First-principles data

A surface Ta atom (bonded to H and 10 Ta; level with the adsorbate-free surface's top heavy atom; one of 5 alike) beside reacted Si2H6 (split into H2Si2 (on Ta) and 4 × H (on Ta)) on adsorbate-free Ta(110) (coverage 0.81 per nm²) was studied in r2SCAN ΔSCF on r2SCAN+rVV10 geometries (remark: its lab check passed, but had no case like this; other products may be lower), where its Ta 4f7/2 binding energy (referenced to the Fermi level, calibrated to one measured line) equals 21.90 eV, its Ta 4f7/2 core-level shift with respect to the substrate line equals 0.34 eV, its initial-state part of BE(Ta 4f7/2) − BE(substrate Ta 4f7/2) equals 0.43 eV and its final-state relaxation term in BE(Ta 4f7/2) − BE(substrate Ta 4f7/2) equals -0.09 eV.